First-principles data

We ran r2SCAN on a Li dopant on a Bi site in rhombohedral bismuth ferrite (space group R3c, #161) (on 1 of 8 sublattice sites) and found that its ΔE_sub is 0.3 eV. When Cu substituting for Be in Be2Cl3I (space group Cm) (1 in 12) is calculated with r2SCAN+rVV10, the ΔE_sub is 2.8 eV. When Mn substituting for V (site 6 of 6) in MgV2O4 (space group P3m1) (1 in 12) is calculated with r2SCAN+rVV10, the ΔE_sub is 0.7 eV. When a W dopant on a Mo site in Nb2MoSi2 (space group P4/mbm, #127) (on 1 of 6 sublattice sites) is calculated with PBEsol, the ΔE_sub is 0.3 eV.